SnZn$_{3}$Au$_{4}$Ba$_{2}$ (P$\bar{4}$m2, tetragonal) by r²SCAN → volume 23.5 Å³/atom
C$_{16}$H$_{14}$CuO$_{6}$ (P2$_{1}$/c, monoclinic) by r²SCAN+rVV10 → electron effective mass 45.00 m_e
Ru$_{2}$CaB$_{6}$ (Immm, orthorhombic) by r²SCAN → absorption of a small sphere in water (400 to 700 nm) 19 μm²/μm³, absorption of a small sphere in water (700 to 1350 nm) 5.7 μm²/μm³
RuAg$_{3}$O$_{4}$ (P4$_{1}$22, tetragonal) by r²SCAN → electron effective mass 1.80 m_e
BOS (P1, triclinic) by r²SCAN+rVV10 → elastic constant (C45) 0.5 GPa, elastic constant (C46) 0.2 GPa, elastic constant (C56) -3.3 GPa
Rb2KAsO4 (I-42m) by r²SCAN → mean Bader charge (Rb) 0.86 e, mean Bader charge (K) 0.87 e, mean Bader charge (As) 2.74 e, mean Bader charge (O) -1.33 e
Pd$_{6}$ScSb$_{2}$ (C2/m, monoclinic) by r²SCAN → permittivity at 633 nm (ε1) -1.1, permittivity at 633 nm (ε2) 16
Al$_{12}$RhSc$_{4}$ (Im$\bar{3}$m, cubic) by r²SCAN → mean Bader charge (Sc) 1.36 e, mean Bader charge (Rh) -3.97 e, mean Bader charge (Al) -0.12 e